Calculated properties

Calculations on chlorine at the oxygen position (Cl_O) (site 4 of 4) in Mg4 O7 Zn3 (C2/m) (1-in-21 replacement) with SevenNet-0 (machine-learned potential) yield a substitution energy of 4.05 eV.
With PW91, we obtain for hafnium at the zirconium position (Hf_Zr) (next to 6 Ge and 4 Si) in Ge2 Si2 Ti1 Zr1 (P2) (1-in-4 replacement) (remark: doubtful: it includes the strain energy of another functional's geometry) a substitution energy of 0.24 eV.